hydroxylated tetragonal SrTiO3(001), SrO-ended, with 3.3 OH that bridge two Sr and 3.3 lattice OH per nm², etch step *Sr + *OH + HF(g) → *Sr-F + H2O(g) (HF turning OH into H2O, with its F going to Sr), 1.21 nm² cell by r2SCAN+rVV10 (remark: the surface is metastable, as it has a lower form) → length of the new Sr-F bond in the product 2.32 Å